{"formula": "Y3Sb2Te", "sg": "P-3m1", "xc": "OFR2", "volume [Å³/atom]": 28.8}